Calculated properties

MS0 predicts that orthorhombic ordered NbAs$_{0.125}$P$_{0.875}$ [Cmm2, No. 35] (under biaxial strain of +1.6% in the (010) plane) has a mean density of states in a window of roughly ±0.4 eV centred on E$_F$ of 0.226 states/eV per atom, an energy relative to the unstrained structure of 7.448 meV/atom and an average in-plane stress (tensile positive) of 4.738 GPa.
DFT-r2SCAN gives orthorhombic Ni$_2$Ta$_4$S$_7$O$_5$ [Amm2, No. 38] a mean density of states in a window of roughly ±0.4 eV centred on E$_F$ of 0.214 states/eV per atom, a maximum zone-centre vibrational frequency of the computational cell of 862.4 1/cm and a largest single-site spin moment (m$_{max}$) of 0.795 μB.